Computed values

Compound & Symmetry & Method & Mass density [g/cc] & Energy above the convex hull of competing phases [meV/atom] & Cohesive energy Ec [eV per atom] & Total density of states (TDOS) at EF [per eV per atom] \\
\hline
Mo₂O₃N & P2₁, monoclinic & DFT (r2SCAN) & 6.36 & 63 & 5.72 & 0.42 \\